gaseous SiHCl (name: chlorosilylene) was studied in ωB97X-D3(BJ), where its Si–H separation equals 1.522 Å, its Si–Cl separation equals 2.074 Å and its Cl–Si–H valence angle equals 95 degrees.

Within ωB97X-D3(BJ), the gas-phase oxidative addition Ru(CH3)Cp(CO) + SiH4 → RuH(SiH3)(CH3)Cp(CO) (remark: the bond is only partly broken in the product) is found to have a distance in the product between the formerly bonded Si and H atoms of 1.93 Å, a Mayer bond order (MBO) of the cleaved Si–H bond in the product of 0.26, a r(Ru–Si) for the bond formed in the product of 2.37 Å, a MBO of the newly formed Ru–Si bond in the product of 0.81, a r(Ru–H) for the bond formed in the product of 1.60 Å and a MBO of the newly formed Ru–H bond in the product of 0.64.

Within ωB97X-D3(BJ), gaseous SiHF⁻ (doublet, anion of: fluorosilylene) is found to have a Si–H separation of 1.558 Å, a Si–F separation of 1.701 Å and a F–Si–H valence angle of 96 degrees.

the transition state in the aqueous cleavage of the Si-H bond of SiH(SiH3)2-H (a cluster model of silicon) by water (helped by H3PO4) (3 further explicit waters, etchant at 1 mol/L, direct path with no adduct; at this point: Si-O forms, Si-H breaks and 4 H transfers) was studied in B3LYP-D4/C-PCM, where its Si(central)–H(leaving) bond length equals 1.748 Å, its imaginary frequency (absolute value) equals 916 cm⁻¹, its internuclear distance of the nascent Si–O bond equals 1.949 Å and its attack angle relative to the bond to the leaving group equals 176 degrees.

Within B3LYP-D4/C-PCM, the second transition state in the aqueous cleavage of the Si-H bond of SiH2(SiH3)-H (a cluster model of silicon) by OH⁻ (3 further explicit waters, etchant at 1 mol/L, associative path; at this point: Si-H breaks) is found to have a Si(central)–H(leaving) bond length of 2.345 Å and an imaginary frequency (absolute value) of 121 cm⁻¹.

Within B3LYP-D4/C-PCM, the second transition state in the aqueous cleavage of the Si-H bond of Si(OH)3-H by HF2⁻ (3 further explicit waters, etchant at 1 mol/L, associative path; at this point: Si-H breaks and H transfer) is found to have a Si(central)–H(leaving) bond length of 1.777 Å and an imaginary frequency (absolute value) of 592 cm⁻¹.

the intermediate in the aqueous cleavage of the Si-H bond of Si(OH)-H on an edge of a ten-atom cage cut from silicon and capped with H, as on a (100) face (a cluster model of silicon) by OH⁻ (3 further explicit waters, etchant at 1 mol/L, associative path; at this point: adduct) was studied in B3LYP-D4/C-PCM, where its Si(central)–H(leaving) bond length equals 1.503 Å.

the transition state of the gas-phase ligand exchange SiH2Cl2 + SiH2Cl2 → SiHCl3 + SiH3Cl (reaction path with 2S+1 = 1) was studied in ωB97X-D3(BJ), where its Si-H distance (breaking bond) equals 1.58 Å, its Mayer bond order (MBO) of the Si–H bond being broken equals 0.51, its Si-Cl distance (breaking bond) equals 2.36 Å, its Mayer bond order (MBO) of the Si–Cl bond being broken equals 0.61, its distance between the Si and Cl atoms of the bond being made equals 2.45 Å and its Si–Cl Mayer bond order (forming bond) equals 0.53.